compound & symmetry & functional & result \\
\hline
Mn₅PtAs₂ & P4/nmm & r2SCAN+rVV10 & theoretical density 8.35 g/cc; energy relative to competing phases 13 meV atom⁻¹; cohesive energy E_c 4.15 eV per atom; DOS(E_F) 0.33 per eV per atom \\
Ti₃MoN₅ & C2/m & r²SCAN & theoretical density 5.56 g/cc; cohesive energy E_c 6.30 eV per atom; DOS(E_F) 0.18 per eV per atom \\